Calculated properties

| formula | symmetry | system | theory | result |
|---|---|---|---|---|
| rhombohedral SrThCl₆ | R3̄ | [112̄0]–[0001] shear strain: +1.5% | MS0 | computed band-gap energy 5.3 eV |
| tetragonal Mg₂ZnO₃ | I4/mmm | -0.8% axial strain in the [001] direction | AM05 | average volume per atom 10 Å3/atom |
| tetragonal Hf₄GaPb | I422 | at the lattice parameters of Hf₄AlPb | HSE | density of states N(E) averaged over approximately E_F ± 0.2 eV 0.415 states/eV per atom |
| GaAl2P3 | Imm2 | at 4 GPa | GGA-PBEsol | min. optical phonon freq. at Γ (imag. as negative) 107.2 cm-1; direction-averaged lattice contribution to the thermal conductivity at 300 K 39.86 W m-1 K-1; mean κ_lat of the monoisotopic crystal at T = 300 K 40.67 W m-1 K-1 |